Simulation summary

crystal & space group & case & theory & result \\
\hline
LiSe (lithium selenide) & Cmce, #64 & - & GGA-PBEsol & theoretical band gap 0.81 eV \\
Hf5Cd intermetallic & P4/mmm, #123 & +1% strain applied along the [100] axis & HSE & density of states within about 0.2 eV of the Fermi level 0.827 states/eV per atom; energy relative to the unstrained cell 1.135 meV/atom; uniaxial stress, positive in tension 1.432 GPa \\